First-principles data

When the reaction Ir(CH2CHCH2)2(CH2CCH2)* → Ir(CH2CHCH2)2* + CH2CCH2* on Ir(211) is calculated with rev-vdW-DF2 (remark: this method missed its lab check), the forward barrier E_a,fwd, referenced to the adsorbed reactant is 0.10 eV.
We ran rev-vdW-DF2 on the reaction Hacac* → acac* + H* on Co/Si-terminated CoSi(100) (Hacac: acetylacetone (enol), acac: acetylacetonate) (remark: this method missed its lab check) and found that its forward barrier E_a,fwd, referenced to the adsorbed reactant is 0.64 eV and its apparent activation energy relative to the gas-phase reactant is -0.99 eV.
We ran r²SCAN+rVV10//rev-vdW-DF2 on the reaction Si(CH3)3(N(C(CH3)(NCH3))(CH3))* → Si(CH3)2(N(C(CH3)(NCH3))(CH3))* + CH3* on Cu(111) (remark: the same calculation in rev-vdW-DF2 missed its lab check) and found that its forward barrier E_a,fwd, referenced to the adsorbed reactant is 1.42 eV and its apparent activation energy relative to the gas-phase reactant is 0.15 eV.
We ran RPBE//rev-vdW-DF2 on the reaction SiHCl3* → SiCl3* + H* on Si-terminated C54-TiSi2(111) (remark: an adsorbed state has a lower form, perhaps behind a barrier; a pose with a barely broken bond is lower; an earlier saddle may be higher; only an estimate, as no saddle converged; the reactant is unbound in this method, so this means little) and found that its forward barrier E_a,fwd, referenced to the adsorbed reactant is 0.24 eV.
We ran r²SCAN+rVV10//rev-vdW-DF2 on the reaction cyclo[C(CH2CH3)(Si)CHCHCHCH]* → (EtCp)* + Si* on Ni-terminated δ-Ni2Si(100) (axes b < a < c) (remark: the same calculation in rev-vdW-DF2 missed its lab check) and found that its forward barrier E_a,fwd, referenced to the adsorbed reactant is 0.83 eV.
We ran optB88-vdW//rev-vdW-DF2 on the elementary step C₂H₄* + * → CH₂CH* + H* on Mo(321) (remark: the same calculation in rev-vdW-DF2 missed its lab check) and found that its forward barrier E_a,fwd, referenced to the adsorbed reactant is 0.62 eV and its apparent activation energy relative to the gas-phase reactant is -0.99 eV.
We ran rev-vdW-DF2 on the reaction Al(CH3CH(CH2)CH3)3Br* → Al(CH3CH(CH2)CH3)3* + Br* on Al-terminated Al3Ti(110) (remark: this method missed its lab check) and found that its forward barrier E_a,fwd, referenced to the adsorbed reactant is 0.49 eV.
We ran rev-vdW-DF2 on the reaction CH3NC(CH3)NCH2* → CH3NC(CH3)NCH* + H* on Ru(10-11) (remark: this method missed its lab check) and found that its forward barrier E_a,fwd, referenced to the adsorbed reactant is 0.24 eV and its apparent activation energy relative to the gas-phase reactant is -3.55 eV.
When the reaction CH3C(CH2)N* → CH3C(CH)N* + H* on Co(0001) is calculated with RPBE//rev-vdW-DF2, the forward barrier E_a,fwd, referenced to the adsorbed reactant is 0.58 eV.
We ran optB88-vdW//rev-vdW-DF2 on SiHI₂* → SiI₂* + H* on the Si-terminated (10-11) surface of hexagonal MoSi₂ (remark: the same calculation in rev-vdW-DF2 missed its lab check; the surface itself rearranges; an adsorbate has partly split; the saddle has no imaginary mode on a rigid slab; the barrier may be too low, as DFT didn't follow the whole path) and found that its forward barrier E_a,fwd, referenced to the adsorbed reactant is 0.20 eV.
We ran r²SCAN+rVV10//rev-vdW-DF2 on the reaction Mo((CH3)3CNH)((CH3)3CN)(NH)* → Mo((CH3)3CN)(NH)* + (CH3)3CNH* on Mo/N-terminated β-Mo2N(001) (remark: the same calculation in rev-vdW-DF2 missed its lab check; the program warned about an electronic state) and found that its forward barrier E_a,fwd, referenced to the adsorbed reactant is 0.50 eV.
When dissociation of adsorbed OH into H* and O* on Rh(111) at an O precoverage of 9.9 nm⁻² (cell cross-section 1.01 nm^2) is calculated with r²SCAN+rVV10//rev-vdW-DF2 (remark: the same calculation in rev-vdW-DF2 missed its lab check on clean surfaces' barriers; the layer rearranges into a higher form than its reference, and a lower one may exist; the search may have missed a lower arrangement of the layer; the slab's lower magnetic state isn't used), the forward barrier E_a,fwd, referenced to the adsorbed reactant is 1.41 eV and the transition-state destabilisation relative to the clean surface, both energies referenced to the gas (positive = less stable) is 1.11 eV.
We ran rev-vdW-DF2 on surface decomposition of C₂H₅* to CH₃CH* + H* on the Si termination of TaSi₂(10-12) (remark: this method missed its lab check) and found that its forward barrier E_a,fwd, referenced to the adsorbed reactant is 0.75 eV.
We ran RPBE//rev-vdW-DF2 on the reaction Rh(PF₃)₃* → Rh(PF₃)₂* + PF₃* on Si-terminated MnP-type RhSi(011) (axes b < a < c) and found that its forward barrier E_a,fwd, referenced to the adsorbed reactant is 0.87 eV.
When the reaction Al(acac)(CH3)2* → Al(CH3)2* + acac* on Al/Co-terminated CoAl(110) (acac: acetylacetonate) is calculated with rev-vdW-DF2 (remark: this method missed its lab check; the program warned about an electronic state; only an estimate, as no saddle converged), the forward barrier E_a,fwd, referenced to the adsorbed reactant is 0.97 eV and the apparent activation energy relative to the gas-phase reactant is -1.05 eV.
When the elementary step CH₃CH(C)NCHC* + * → CH₃C(C)NCHC* + H* on Ni(111) is calculated with RPBE//rev-vdW-DF2, the forward barrier E_a,fwd, referenced to the adsorbed reactant is 0.72 eV.